Computed values

InGaZnO4 with an amorphous structure, O atom (bonded to 2 In and 2 Ga; 2.91 Å from the defect) at an O vacancy holding one H (charge +1; as H on metal; the missing O was bonded to 1 In, 1 Ga and 1 Zn; nearest metals Ga at 1.7 Å, Zn at 2.1 Å, In at 2.3 Å, Zn at 2.8 Å and Zn at 3.0 Å); LAK on r2SCAN geometries (remark: such values missed their lab check; a learned potential made the glass); quadrupole coupling C_Q of ¹⁷O 0.80 MHz
reduced-density amorphous SiO2, reaction Si-O + H2O → Si-OH + H-O of one molecule with one Si-O bond, one bond chosen as representative, 1.63 Å long, coordination 4 O at the attacked Si and 2 Si at the leaving O, angle at that O 127°; PBE0-D3(BJ) on r2SCAN+rVV10 geometries (remark: the glass is a bond-switching model); calculated gap of the cell at Γ (before the molecule comes) 8.21 eV; calculated gap of the cell at Γ (with the molecule beside it, before it reacts) 7.76 eV; calculated gap of the cell at Γ (at the transition state) 7.89 eV; calculated gap of the cell at Γ (in the product) 8.00 eV